{"formula": "Ti-Co-Ir compound TiCoIr6", "sg": "Fm-3m", "xc": "DFT (r2SCAN)", "mean specific surface energy of the Wulff polyhedron [J m-2]": 2.60, "area fraction of the dominant facet family in the Wulff shape [%]": 61, "equilibrium morphology flatness": 1, "crystal elongation from the Wulff construction": 1, "Wadell sphericity of the Wulff polyhedron": 0.93, "nanoparticle formation energy (size 5 nm) [eV/atom]": -0.046}
{"formula": "VW", "sg": "Fd-3m", "case": "(221) surface", "xc": "DFT (r2SCAN)", "work function Φ [eV]": 4.3}
{"formula": "chalcostibite CuSbS2", "sg": "Pnma", "case": "(001)-oriented surface", "xc": "r2SCAN+D4", "surface formation energy [J m-2]": 0.3}
{"formula": "Zr3Ni6Be2", "sg": "Im-3m", "xc": "DFT (r2SCAN)", "formation energy [eV/atom]": -0.5}